At the LAK + Boltzmann transport with a constant relaxation time level, beta-AlLi (geometry optimized at the r²SCAN level) (remark: the same calculation in r2SCAN missed its lab check on Hall coefficients for a constant mean free path; the mean Hall coefficient's sign depends on the scattering that is assumed) shows an ordinary low-field Hall coefficient RH at 295 K (negative for electrons) of 52.4 ×10⁻¹⁰ m³/C.

According to PBEsol + Boltzmann transport with electron-phonon scattering, L12 Pt3Y (Pm-3m) (remark: the same calculation in r2SCAN missed its lab check on Hall coefficients for a constant mean free path) has an ordinary low-field Hall coefficient RH at 295 K (negative for electrons) of 2.81 ×10⁻¹⁰ m³/C and a phonon-limited Hall mobility μH at 295 K of 20 cm²/Vs.